At the r²SCAN+rVV10 level, a free-standing (-111) slab of monoclinic (P21/c) ZrO2 with 6 cation layers (bare, defects per 44 Å²: 2 La on Zr and 1 V_O, dopant position: cation layer 1 (surface)) (remark: this method missed its lab check) shows a ΔE_seg referenced to the film's central layers (negative if exothermic) of -1.388 eV per La. At the r²SCAN on r²SCAN+rVV10 geometries level, an unsupported 6-cation-layer (001) slab cleaved from ferroelectric o-Hf0.5Zr0.5O2 (Pca21) (polar axis c, Hf and Zr in alternate planes, 1×2 cell, with 2 × (OH⁻ added on the positive face and H⁺ added on the negative face), doped with 1 La for Hf and 1 interstitial H per 53 Å² cell, dopants in the outermost cation layer at the polarization's positive face) (remark: the same calculation in r2SCAN+rVV10 missed its lab check; includes a lasting rearrangement of the host with the dopants in the middle) shows a ΔE_seg referenced to the film's central layers (negative if exothermic) of -1.956 eV per La.